DFT results

We ran r2SCAN on r2SCAN+rVV10 geometries on a surface Co atom (bonded to 7 Si, and to 2 C of the adsorbate; 0.2 Å below the adsorbate-free surface's top heavy atom) beside intact adsorbed hexafluoroacetylacetone (enol) on uncovered (111) face of CoSi2 with a terminal silicon–cobalt–silicon trilayer (coverage 0.91 per nm²) and found that its ground-state partial charge on Co from Bader analysis is -0.63 e and its Bader charge of Co with the core hole (hole charge included) is -0.44 e.
We ran r2SCAN on r2SCAN+rVV10 geometries on a surface Co atom (bonded to 9 Co, and to S of the adsorbate; level with the adsorbate-free surface's top heavy atom) beside reacted thiophene (rearranged) on pristine Co(0001) (coverage 1.19 per nm²) (remark: other products may be lower) and found that its ground-state partial charge on Co from Bader analysis is 0.04 e, its Bader charge of Co with the core hole (hole charge included) is -0.06 e, its site-resolved Co spin moment in the electronic ground state is 1.63 μB and its Co atomic spin moment (core-hole state) is 0.39 μB.